Calculated properties

[PBEsol] Ba2IrO4 (#139): cell volume per atom = 14.9 Å³ per atom